DFT results

formula & symmetry & method & result \\
\hline
rhombohedral FeNi₆Pt₁₂ & R-3 & DFT-r2SCAN & N(EF) 0.91 per eV per atom \\
tetragonal ZrCd & P4/nmm & DFT-r2SCAN & bare plasma frequency ωpl 4.56 eV; RMS Fermi velocity 4.93 ×10⁵ m/s; ρ0 × λ 13.4 ×10⁻¹⁶ Ω m²; lowest free-carrier plasma energy 3.80 eV; plasma frequency along the direction where it is highest 4.90 eV; ρλ product along the best axis 11.1 ×10⁻¹⁶ Ω m² \\
orthorhombic Cs₃CrS₃ & Cmce & r²SCAN+rVV10 & ⟨V_Bader⟩(Cs) 38.4 Å3; ⟨V_Bader⟩(Cr) 11.5 Å3; ⟨V_Bader⟩(S) 36.2 Å3 \\
monoclinic Ca₂Ru₂CAs₂ & C2/m & DFT-r2SCAN & avg. Im ε_inter for λ from 800 to 2500 nm 16 \\
tetragonal Ca₂Cu₃Zn₄Al & P-4m2 & DFT-r2SCAN & mean net atomic charge of Ca from Bader analysis 1.41 e; mean net atomic charge of Cu from Bader analysis -0.58 e; mean net atomic charge of Zn from Bader analysis -0.49 e; mean net atomic charge of Al from Bader analysis 0.90 e \\
orthorhombic Sc₆Pd₅Zn & Cmmm & DFT-r2SCAN & bare intraband plasma frequency ħω_p 5.32 eV; minimum unscreened ħω_p over polarizations 5.10 eV; lowest plasmon energy ħω_pl 11.28 eV; plasmonic FOM (−Re ε/Im ε) at 633 nm 0.76; solar absorptance of an opaque sample 38 %; T_vis of a 10 nm film 57 % \\
monoclinic FePt₃Zn & C2/c & DFT-r2SCAN & d(log moment)/d(log volume) 0.39; bulk modulus B 211 GPa \\
triclinic C₁₄H₂₄AuKN₂O₆S₂ & P-1 & r²SCAN+rVV10 & mean net atomic charge of S from Bader analysis 0.23 e \\
rhombohedral BaSr₂Mg₂Ga₂ & R-3m & DFT-r2SCAN & shortest Mg–Ga distance 2.88 Å; shortest Sr–Ga distance 3.29 Å; shortest Ba–Mg distance 3.73 Å \\
monoclinic Ba₂GdPaO₆ & C2/m & DFT-r2SCAN & formation energy from the elements -3.60 eV per atom \\
GaPO4 & Cc & r²SCAN shifted to the HSE06 gap & direct absorption onset at α = 1 μm⁻¹ 7.46 eV; calculated absorption edge offset above Eg 0.88 eV; direct absorption onset at α = 10 μm⁻¹ 8.06 eV; α at 589 nm (direct transitions only) 0.00 per μm; ideal solar cell efficiency for a 0.5 μm thick absorber with direct absorption only 0.0 % \\
orthorhombic BaEr₂CoO₅ & Pnma & r²SCAN+U & EFG tensor eigenvalue Vzz for Ba 10.4 ×10²¹ V/m²; (Vxx − Vyy)/Vzz at the Ba site 0.12; absolute value of eQV_zz/h at the barium nucleus 59.2 MHz; highest NQR transition frequency for Ba 29.7 MHz; EFG tensor eigenvalue Vzz for Co 9.94 ×10²¹ V/m²; (Vxx − Vyy)/Vzz at the Co site 0.52 \\